Simulation summary

According to r²SCAN, MgCu3 (space group R-3m) has a density of 6.59 g/cm³, a cohesive energy of 3.41 eV/atom and a states at Fermi level of 0.313 per eV per atom.